tetragonal AgZn$_{2}$InO$_{4}$ (I-42m) | r2SCANh | volume: 13.7 Å³/atom
MoCo3 (I4/mmm) | LDA | magnetic moment: 0.33 μB/atom
cubic TaMn (Pm-3m) | MS2 | density of states within about 0.2 eV of the Fermi level: 0.245 states/eV per atom | mean Fermi velocity: 7.271 10⁵ m/s
AgTaO3 (C2/m) | WC | theoretical band gap: 1.76 eV